DFT results

- ordered Ba<sub>0.75</sub>Sr<sub>0.25</sub>Mg<sub>2</sub> (R3m): r2SCAN ε′(633 nm) -11, imaginary part of the dielectric function at 633 nm 7.9
- titanium vanadium indium carbide (TiVInC) (P-6m2): r2SCAN ε′(633 nm) 6.6, imaginary part of the dielectric function at 633 nm 18
- Fe<sub>2</sub>As (diiron arsenide) (P4/nmm): r2SCAN ε′(633 nm) -1.5, imaginary part of the dielectric function at 633 nm 17
- HfTeSe (P3m1): r²SCAN+rVV10 ε′(633 nm) -3.3, imaginary part of the dielectric function at 633 nm 20
- intermetallic LaZr<sub>2</sub>Rh<sub>2</sub> (I4/mmm): r2SCAN ε′(633 nm) 0.43, imaginary part of the dielectric function at 633 nm 22
- Mg2CuIn3 (Cmcm): r2SCAN ε′(633 nm) -29, imaginary part of the dielectric function at 633 nm 23
- LaAu2GaAl (I-4m2): r2SCAN ε′(633 nm) -5.9, imaginary part of the dielectric function at 633 nm 20
- intermetallic Y<sub>2</sub>RuPt<sub>3</sub>Ga<sub>4</sub> (P-4m2): r2SCAN ε′(633 nm) -2.2, imaginary part of the dielectric function at 633 nm 18
- niobium cobalt silicide (NbCoSi) (P4/nmm): r2SCAN ε′(633 nm) 1.3, imaginary part of the dielectric function at 633 nm 23
- titanium cobalt silicide (TiCo<sub>4</sub>Si<sub>2</sub>) (P4<sub>2</sub>/mnm): r2SCAN ε′(633 nm) 0.42, imaginary part of the dielectric function at 633 nm 28
- intermetallic Ca<sub>3</sub>Cu<sub>4</sub>Al<sub>2</sub> (C2/m): r2SCAN ε′(633 nm) -8.7, imaginary part of the dielectric function at 633 nm 12
- intermetallic ScCu<sub>8</sub>In<sub>3</sub> (R3m): r2SCAN ε′(633 nm) -14, imaginary part of the dielectric function at 633 nm 25
- scandium palladium germanide (Sc<sub>2</sub>Pd<sub>5</sub>Ge) (Pbam): r2SCAN ε′(633 nm) 6.5, imaginary part of the dielectric function at 633 nm 21
- CrFe3 (Immm): r2SCAN ε′(633 nm) 3.4, imaginary part of the dielectric function at 633 nm 27
- silver gold tin selenide (AgAuSn<sub>2</sub>Se<sub>4</sub>) (Fmm2): r²SCAN+rVV10 ε′(633 nm) 5.7, imaginary part of the dielectric function at 633 nm 4.6
- intermetallic Ba<sub>4</sub>Cu<sub>3</sub>Au (Pmm2): r2SCAN ε′(633 nm) -5.9, imaginary part of the dielectric function at 633 nm 11